Computed values

When Fe5Co2Ni in I4/mmm (+2% biaxial strain in the (001) plane, other dimensions held) is calculated with PBEsol, the magnetic moment is 2.18 μB/atom.

We ran r2SCAN+D3(BJ) on C10H12Br2CuN4O2 in P-1 (at 1 GPa) and found that its magnetic moment is 0.03 μB/atom.

We ran HSE06 on CrMnPt4Al2 in P4/mmm (remark: not the ground state) and found that its magnetic moment is 1.11 μB/atom.

When PbCuPt2O6 in Cmmm (in the PbPdPt2O6 lattice) is calculated with PBEsol+SOC, the magnetic moment is 0.05 μB/atom.

We ran PBEsol+SOC on cerium bromide in P6_3/m and found that its magnetic moment is 0.23 μB/atom.

When Sc5CoGa4 in P4/mmm is calculated with MS-PBEl, the magnetic moment is 0.07 μB/atom.

When MnFe5Ga6 in Immm is calculated with HSE06 (remark: not the ground state), the magnetic moment is 1.33 μB/atom.

When Ca2FeIr4Ge3 in P-4m2 is calculated with v2-sregTM, the magnetic moment is 0.32 μB/atom.